InMe3 adsorbed on bare monoclinic HfO2(-111), non-dissociative adsorption, θ = 0.76 nm⁻²; ωB97M-V//r2SCAN+rVV10 (remark: not checked against measurements); adsorption energy (negative if bound): -1.61 eV
reduced-density amorphous InGaZnO4 (ρ = 5.24 g cm⁻³), O atom (of a hydroxyl; neighbours Zn at 2.05 Å (which has 4 O), In at 2.16 Å (5 O); H at 0.962 Å; 0.96 Å from the defect) at interstitial H (charge -1; as a hydroxyl; nearest metals Zn at 2.7 Å, In at 2.8 Å, Ga at 2.8 Å, In at 3.0 Å and Zn at 3.1 Å); r2SCAN ΔSCF (remark: a learned potential made the glass; metals trap two of the electrons, and in HSE06 such forms are almost never as stable as charge +1; includes a lasting rearrangement of the glass; without the cell's charged background, about 0.2 eV higher per unit of positive charge); O 1s core-level shift (CLS) from the mean O binding energy in the pristine film: 1.20 eV